Simulation summary

| Compound | Space group | Case | Theory | Remark | Ionization potential [eV] |
|---|---|---|---|---|---|
| Ag₂GeSeS₂ (100) | Cmc2₁, orthorhombic | - | DFT (r2SCAN) | - | 5.73 |
| HfSe₂S (001) | P2₁/m, monoclinic | - | r²SCAN+rVV10 | - | 5.77 |
| KScS₂ (101̄4) | R3̄m, rhombohedral | - | r²SCAN+rVV10 | - | 4.96 |
| ZnIn₂GeN₄ (102) | I4̄2m, tetragonal | - | r²SCAN+rVV10 | - | 5.30 |
| Mg₄CdSe₅ (210) | I4̄, tetragonal | - | r²SCAN+rVV10 | - | 6.38 |
| In₅SnSb₃Te (011) | C222₁, orthorhombic | - | r²SCAN+rVV10 | - | 4.70 |
| magnesite (MgCO3) | R-3c | (10-14) surface | DFT (r2SCAN) | - | 7.10 |
| Al₄As₂O₉ (010) | Pbam, orthorhombic | - | DFT (r2SCAN) | - | 6.70 |
| CsNdZnTe3 | Cmcm | (010) surface | r²SCAN+rVV10 | 4f levels left out | 3.10 |
| HgZnSeS (112̄0) | R3m, rhombohedral | - | DFT (r2SCAN) | - | 5.88 |
| YCuTe2 | P2/m | (100) surface | r²SCAN+rVV10 | - | 5.03 |
| NaZn₂InTe₄ (102) | I4̄2m, tetragonal | - | DFT (r2SCAN) | - | 5.36 |
| Na₂CuP (100) | Cmcm, orthorhombic | - | DFT (r2SCAN) | - | 2.34 |
| Ti₃SnO₈ (100) | Cmmm, orthorhombic | - | DFT (r2SCAN) | - | 7.67 |
| Gd₂ReO₅ (111) | P4/n, tetragonal | - | DFT (r2SCAN) | - | 5.00 |
| Ni2Mn3O8 | P63mc | (10-10) surface | r²SCAN+U+rVV10 | - | 6.69 |
| Ca4GeN4 | C2/c | (100) surface | DFT (r2SCAN) | - | 2.80 |
| InGeS₃ (0001) | R3̄, rhombohedral | - | r²SCAN+rVV10 | - | 6.45 |
| chalcopyrite NaPN₂ (110) | I4̄2d, tetragonal | - | DFT (r2SCAN) | - | 5.40 |
| Cr2UO6 | P-31m | (10-11) surface | DFT (r2SCAN) | - | 5.32 |
| Ni3O(OH)4 | Pnma | (101) surface | r²SCAN+U | - | 3.51 |
| K₂AlF₅ (100) | P4/mmm, tetragonal | - | DFT (r2SCAN) | - | 6.07 |
| La3ZnRhS7 | P63 | (10-10) surface | DFT (r2SCAN) | - | 6.07 |
| CuPdSbS₃ (001) | P2₁2₁2₁, orthorhombic | - | r²SCAN+rVV10 | - | 5.34 |
| SrCaMn(PO₄)₂ (011̄) | P1̄, triclinic | - | r²SCAN+U | - | 5.92 |
| Hf₂ZrN₄ (001) | Pnma, orthorhombic | - | DFT (r2SCAN) | - | 5.26 |
| Bi₂SnTe₄ (0001) | R3̄m, rhombohedral | - | r²SCAN+rVV10 | - | 5.25 |
| Tl₃TaSe₄ (110) | I4̄3m, cubic | - | r²SCAN+rVV10 | - | 5.41 |
| baddeleyite-type NbON (111̄) | - | - | r²SCAN+rVV10 | - | 6.57 |
| La₂ZnO₄ (210) | Pnma, orthorhombic | - | DFT (r2SCAN) | - | 4.94 |
| pekovite (SrSi₂B₂O₈) | - | (100) face | DFT (r2SCAN) | - | 7.05 |
| baryte (BaSO₄) | - | (210) face | r²SCAN+rVV10 | - | 7.20 |